When MgY2Zn3 (space group #164) is calculated with HSE, the density of states within about 0.4 eV of the Fermi level is 0.419 states/eV per atom.
When Ni8PtY3 (space group #8) is calculated with HSE, the density of states within about 0.4 eV of the Fermi level is 0.576 states/eV per atom.